Simulation summary

Within r2SCAN+SOC, neutral V_{Pd} (site 1 of 4) in trigonal ordered Ba0.25Ca0.75Pd2 (No. 156) (simulation box of 36 atoms) is found to have a density of states N(E) averaged over approximately E_F ± 0.4 eV of 0.349 states/eV per atom.
Within HSE06 hybrid DFT, Cu4PdO8 (F-43m) is found to have a density of states N(E) averaged over approximately E_F ± 0.4 eV of 0.227 states/eV per atom, a spin polarisation near the Fermi level of -79.97 % and a largest atomic spin magnetic moment of 1.298 μ_B.